Q: What does DFT-r2SCAN give for the point defect Te(As) in ordered Cs1.5Li1.5As (R-3m) (site fraction 1/8) (remark: doubtful: it includes the strain energy of another functional's geometry)?
A: The substitution energy is -0.33 eV.

Task: estimate the HISS result for the (100) Ta8Nb3 surface (C2/m) (t_film = 7.7 Å).
Answer: work function 3.84 eV

Q: What does DFT-HSE06 give for the (110) surface of Ag2CdSiS2Se2 (Fmm2) (8.5 Å film)?
A: The ionization energy is 6.13 eV.

Q: What does DFT-r2SCAN give for BaCaCoWO6 (F-43m)?
A: The formation energy is -2.55 eV per atom.

Task: estimate the DFT-HSE06 result for BaSrCa2Sb2O (Imm2).
Answer: computed band gap 1.35 eV

Task: estimate the DFT-PBEsol result for a neutral Si vacancy in ThFe2Si2 (I4/mmm) (25-atom cell).
Answer: mean outward shift of the defect site's first shell of neighbours -0.216 Å and largest shift of a host atom 0.222 Å

Task: estimate the r2SCAN+D3(BJ)-ATM result for the (100) surface of GaAl2AsSb2 (I-4m2) (6.4 Å film).
Answer: surface energy 0.80 J/m²

Q: What does BLYP give for the (110) K3CrH6 surface (Fm-3m) (t_film = 11.9 Å)?
A: The largest spin moment on one atom is 2.667 μB.

Task: estimate the DFT (LDA) result for Pt3Se4Te2 (R3).
Answer: density of states within about 0.4 eV of the Fermi level 0.335 states/eV per atom

Task: estimate the SevenNet-l3i5 (machine-learned potential) result for Nb2VB6 (R-3m).
Answer: shear modulus (Hill average) 150.9 GPa, Young's modulus (Hill average) 387.2 GPa, highest zone-centre vibration of the computed cell 845.2 cm⁻¹, energy of mixing from VB2 and NbB2 in the P6/mmm structure 34.65 meV/atom, Poisson's ratio (Hill average) 0.283 and longitudinal speed of sound in a polycrystal 8.959 km/s

Task: estimate the DFT-r2SCAN result for the point defect Sn(Ga) (site 1 of 2) in AgAuGa2Se4 (I-4) (site fraction 1/10).
Answer: computed gap between filled and empty levels 0.000 eV

Task: estimate the DFT-HSE06 result for the (10-10) RuAl6Si2 surface (P-62m) (t_film = 17.5 Å).
Answer: work function 3.86 eV